Simulation summary

Compound  Symmetry  System  Functional  Remark  Result  expt.
La$_2$AgCu$_3$As$_4$  P-4m2  neutral missing arsenic atom (v$_\text{As}$) (site 1 of 3), 30-atom cell, chemical potentials of the pure elements  r²SCAN+D3(BJ)-ATM  doubtful: it includes the strain energy of another functional's geometry  defect formation energy 0.74 eV  -
Cs3ReO4  I-42m  (100) surface, 13.4 Å film  DFT (r2SCAN)  -  electron affinity 1.55 eV  -
Ba$_3$In$_4$Ge$_2$  C2/m  (010) facet, 9.5 Å thick film  HISS  -  work function 3.49 eV  -
ScTaO$_4$  Pmn2$_1$  -  mTASK  -  calculated smallest direct gap 5.762 eV  -
YTaN2O  Pmc21  -  DFT-PBEsol  -  lowest optical phonon at the zone centre (negative if imaginary) 80.61 cm⁻¹  -
beta-GaS  P6$_3$/mmc  antimony-for-gallium substitution (Sb$_\text{Ga}$), substitution level 1/16  rVV10  -  substitution energy 2.51 eV  -
In$_4$GaAlSb$_6$  Pmm2  cadmium-for-indium substitution (Cd$_\text{In}$) (site 2 of 4), substitution level 1/8  r²SCAN+rVV10  doubtful  substitution energy 0.00 eV  -
La$_2$CoPtGe$_4$  Amm2  (110) facet, 7.6 Å thick film  vdW-DF  -  calculated band gap 0.00 eV  -
TiVC  I4$_1$md  -  PET-OMat-S (machine-learned potential)  -  volume 12.1 Å³ per atom  -
Pt2GeSi  Pmma  -  DFT-PBEsol  -  density of states within about 0.4 eV of the Fermi level 0.189 states/eV per atom  -
Y$_3$Pd  Pnma  (100) facet, 3.5 Å thick film  DFT-PBEsol  -  surface energy 1.29 J/m²  -
MoB  Pnma  -  SevenNet-0 (machine-learned potential)  -  shear modulus (Hill average) 76.70 GPa; Young's modulus (Hill average) 212.8 GPa; Poisson's ratio (Hill average) 0.387; longitudinal speed of sound in a polycrystal 7.007 km/s; transverse speed of sound in a polycrystal 3.008 km/s; elastic Debye temperature 462.8 K  MoB (phase not stated): Debye temperature = 553 K (calorimetric, low-temperature specific heat); MoB (α, I41/amd): Young's modulus = 345 GPa (298 K)